{"formula": "the reaction TaNCl* + H* → TaN* + HCl* on N-terminated ε-TaN(10-11)", "xc": "harmonic transition-state theory on r2SCAN+rVV10//rev-vdW-DF2", "remark": "the same calculation in rev-vdW-DF2 missed its lab check on barriers; only an estimate, as no saddle converged; a reactant or product has no intact minimum", "log10 of the forward rate constant in s⁻¹ (200 °C, per site at unit coverages)": -25.5, "log10 of the forward rate constant in s⁻¹ (300 °C, per site at unit coverages)": -18.7, "log10 of the forward rate constant in s⁻¹ (400 °C, per site at unit coverages)": -14.0}
{"formula": "clean (110) surface of tungsten", "case": "reaction HfCp2Me2 → Hf(C5H5)2Me* + Me* (HfCp2Me2 = bis(cyclopentadienyl)dimethylhafnium) at a full inhibitor layer of bis(dimethylamino)dimethylsilane (bound by SiMe2(NMe2)2 → SiC4H12N* + C2H6N*; 1.3 per nm²), supercell area of 1.48 nm²", "xc": "optB88-vdW//r2SCAN+rVV10", "remark": "not checked against measurements; the inhibitors move aside, over an unknown barrier", "reaction energy (from the separated reactants to the adsorbed products) [eV]": 0.81}
{"formula": "aqueous reaction Si(NH2)3-NHSi(NH2)3 + F⁻ (Si–N cleavage, SiN_x cluster model)", "case": "explicit solvation by 3 further H2O, 1 mol dm⁻³ etchant, by an associative mechanism", "xc": "ωB97M-V/SMD//B3LYP-D4", "remark": "this method missed its lab check", "Gibbs energy of the reactant complex relative to the separated reactants (25 °C) [kJ/mol]": 29.5, "Gibbs energy of the first transition state relative to the separated reactants (Si-F forms, 25 °C) [kJ/mol]": 70.2, "Gibbs energy of the first intermediate relative to the separated reactants (adduct, 25 °C) [kJ/mol]": 49.4, "Gibbs energy of the second transition state relative to the separated reactants (H transfer, 25 °C) [kJ/mol]": 77.5, "Gibbs energy of the second intermediate relative to the separated reactants (adduct, 25 °C) [kJ/mol]": 65.0, "Gibbs energy of the third transition state relative to the separated reactants (Si-N breaks, 25 °C) [kJ/mol]": 72.8}
{"formula": "gas-phase dissociative ionization e⁻ + ZrPhCl3 → ZrPhCl2 + Cl⁺ + 2 e⁻", "xc": "r2SCAN-D4//ωB97X-D3(BJ)", "remark": "not checked against measurements", "thermochemical threshold energy at 0 K [eV]": 18.15}
{"formula": "amorphous HfO2 surface at a coverage of 6.7 OH per nm²", "case": "S atom (bonded to H and C, and to Hf of the surface) of intact adsorbed EtSH, adsorption density 0.84 nm⁻²", "xc": "r2SCAN on r2SCAN+rVV10 geometries", "remark": "one small patch, and a learned potential made the glass", "Bader charge of S (ground state) [e]": -0.09, "Bader charge of S (with the core hole, counting its charge) [e]": -0.09, "adsorbate's gain of Bader electrons with the core hole (which overstates the charge transfer)": 0.18}
{"formula": "aqueous [VO2F3]²⁻", "case": "trigonal bipyramidal, singlet", "xc": "ωB97M-V/SMD//B3LYP-D4 with no outer waters", "Wiberg bond order from V to F": 0.47, "Wiberg bond order from V to oxo": 1.71}
{"formula": "unsupported (100) nanosheet comprising 6 cationic layers of orthorhombic Pca21-ZrO2", "case": "polar axis along c, under +1.5% biaxial strain, clean surfaces", "xc": "HSE06 on r2SCAN+rVV10 geometries", "remark": "not checked against measurements; it may have no barrier to the lower form; only metastable; the k-mesh can miss a band edge", "ionisation energy (mean of both faces) [eV]": 8.13, "electron affinity (mean of both faces) [eV]": 3.14, "theoretical band gap (counting any surface states) [eV]": 5.0}
{"formula": "first intermediate in the aqueous cleavage of the Ge-Ge bond of Ge(GeH3)(OH)2-GeH3 (a cluster model of germanium) by HF with acetic acid", "case": "3 further explicit waters, etchant at 1 mol/L, its parts already together, associative path; at this point: adduct", "xc": "B3LYP-D4/C-PCM", "Ge-Ge distance (bond to the leaving group) [Å]": 2.443, "Ge-F distance (new bond) [Å]": 1.946, "angle between the new bond and the bond to the leaving group [degrees]": 93}
{"formula": "2H-WSe2", "sg": "P6_3/mmc, #194", "case": "lithium interstitial, μi = μi(pure element) for every species", "xc": "r2SCAN+rVV10 with HSE06 band edges", "remark": "a lower state may be missing; not checked against measurements", "formation energy with Fermi level in mid gap [eV]": -0.62, "most stable charge with Fermi level in mid gap [e]": 1}
{"formula": "the reaction C2H2* → 2 CH* on Rh(111) precovered with 3.0 CHC per nm²", "case": "1.01 nm² cell", "xc": "optB88-vdW//rev-vdW-DF2", "remark": "the same calculation in rev-vdW-DF2 missed its lab check on clean surfaces' barriers; any barrier to entering the layer is left out", "energy of the transition state relative to the gas-phase reactant [eV]": -1.61}
{"formula": "reaction Ni(acac)* + H* → Ni* + Hacac* on Ni(111)", "case": "Hacac: acetylacetone (enol), acac: acetylacetonate", "xc": "optB88-vdW//rev-vdW-DF2", "remark": "the same calculation in rev-vdW-DF2 missed its lab check; the saddle is only one stage's, and another may be higher; DFT didn't follow the whole path", "activation barrier from the separately adsorbed reactants [eV]": 1.36}
{"formula": "the gas-phase dissociative electron attachment e⁻ + tBu → CMe2 + CH3⁻", "case": "parent molecule: tert-butyl radical", "xc": "CCSD(T)//ωB97X-D3(BJ)", "remark": "not checked against measurements; a ground state's spin is unsure", "thermochemical threshold energy at 0 K [eV]": 3.94}